{"compound": "clean Ge(100)-p(2×2) with buckled dimers", "system": "S atom (bonded to H and C, and to Ge of the surface) of intact adsorbed MeSH, surface coverage 0.78 nm⁻²", "method": "PBEsol ΔSCF on r2SCAN+rVV10 geometries", "remark": "not checked against measurements; less sure, as electrons probably drifted into a level that the hole pulls down", "core-level S 2p3/2 binding-energy shift (relative to S bonded to H and C in gaseous MeSH) [eV]": -0.59}
{"compound": "Si0.5Ge0.5(100)-(2×1), with one H on each dimer atom", "system": "S atom (bonded to Si and Ge of the surface) of adsorbed atomic S, coverage 0.82 per nm²", "method": "r2SCAN ΔSCF on r2SCAN+rVV10 geometries", "remark": "not checked against measurements; one random arrangement of the alloy; a bond of the surface opens", "XPS chemical shift of S 2p3/2 vs. S bonded to 2 H in H2S(g) [eV]": -3.89, "S 2p3/2 initial-state shift vs. S bound to 2 H in H2S(g) [eV]": -0.29, "screening contribution to the S 2p3/2 binding energy shift with respect to S bound to 2 H atoms in gaseous H2S [eV]": -3.60}
{"compound": "clean Rh(111) surface", "system": "S atom (in CH3S; bonded to C, and to 3 Rh of the surface) of reacted MeSH (split into CH3S (on Rh) and H (on Rh)), surface coverage 1.01 nm⁻²", "method": "PBEsol ΔSCF on r2SCAN+rVV10 geometries", "remark": "not checked against measurements; other products may be lower", "core-level S 2p3/2 binding-energy shift (relative to S bonded to H and C in gaseous MeSH, after adding the adsorbate-free surface's work function) [eV]": -1.14}
{"compound": "clean cubic TaN(100) in a distorted geometry", "system": "S atom (bonded to H and C, and to Ta of the surface) of intact adsorbed MeSH, surface coverage 0.65 nm⁻²", "method": "RPBE ΔSCF on r2SCAN+rVV10 geometries", "remark": "not checked against measurements; the thin slab distorts; the surface is metastable, as it has a lower form; the slab is probably too thin, so it may be 0.4 eV off", "core-level S 2p3/2 binding-energy shift (relative to S bonded to H and C in gaseous MeSH, after adding the adsorbate-free surface's work function) [eV]": -1.95}
{"compound": "clean Cu2O(111) surface", "system": "S atom (bonded to H and C, and to Cu of the surface) of intact adsorbed EtSH, surface coverage 0.81 nm⁻²", "method": "HSE06 ΔSCF on r2SCAN+rVV10 geometries", "remark": "not checked against measurements; another termination may be more stable; the surface is metastable, as it has a lower form; less sure, as electrons probably drifted into a level that the hole pulls down", "binding-energy shift ΔEb of the S 2p3/2 photoelectron peak from that of S bound to H and C in gas-phase EtSH [eV]": 0.34}
{"compound": "(-111)-oriented monoclinic HfO2 after surface hydroxylation (2.3 × 10¹⁴ terminal and 2.3 × 10¹⁴ bridging OH groups/cm²)", "system": "S atom (bonded to O and Cl, and to O of the surface; accepting an H bond from O) of intact adsorbed SOCl2, surface coverage 0.76 nm⁻²", "method": "PBEsol ΔSCF on r2SCAN+rVV10 geometries", "remark": "not checked against measurements; partly dissociated, with a bond stretched by over 18%; at best metastable, as a reacted form is lower; less sure, as electrons probably drifted into a level that the hole pulls down", "S 2p3/2 XPS peak shift on the binding-energy scale (zero at S bonded to O and 2 Cl in gas-phase SOCl2) [eV]": -2.46}
{"compound": "gaseous diethyl sulfide (Et2S)", "system": "S atom (bonded to 2 C), free molecule", "method": "all-electron r2SCAN ΔSCF on r2SCAN+rVV10 geometries", "XPS chemical shift of S 2p3/2 vs. S bonded to 2 H in H2S(g) [eV]": -1.75}
{"compound": "(2×1)-reconstructed Si(100) surface with each dimer atom capped by one Cl", "system": "S atom (in Cl2S, which has no bond to the surface; bonded to 2 Cl) of reacted SOCl2 (split into Cl2S (with no bond to the surface) and O (on Si)), surface coverage 0.85 nm⁻²", "method": "HSE06 ΔSCF on r2SCAN+rVV10 geometries", "remark": "not checked against measurements; other products may be lower; less sure, as electrons probably drifted into a level that the hole pulls down", "S 2p3/2 XPS peak shift on the binding-energy scale (zero at S bonded to O and 2 Cl in gas-phase SOCl2) [eV]": -4.26}